Calculated properties

crystal, symmetry, case, theory, result
Cs2TlInI4, P2/m, -, HSE06 hybrid DFT, computed minimum direct band gap 3.417 eV
Li4NiZn3, P4/mmm, -, BEEF-vdW, density of states N(E) averaged over approximately EF ± 0.2 eV 0.419 states/eV per atom
Ru3PtNi2, P3m1, -, BEEF-vdW, total magnetic moment per atom 0.20 μB/atom
rubidium hexafluorotungstate(V), R-3, -, HSE06 hybrid DFT, mean atomic volume 17.7 A^3/atom
MnCoAl, P4/nmm, -, vdW-DF, total magnetic moment per atom 0.50 μB/atom
Mg2Y2LuIn, P-3m1, biaxially strained by -1.5% in the (0001) plane, r2SCAN+SOC, density of states N(E) averaged over approximately EF ± 0.2 eV 0.709 states/eV per atom; strain energy per atom 5.323 meV atom⁻¹; avg. in-plane stress (+ = tension) -2.241 GPa
Ga2Al2N3P, Cmm2, -, SCAN, electron band mass 0.25 m0
IrPt2Pd, P4/mmm, -, HSE06 hybrid DFT, computed band-gap energy 0.00 eV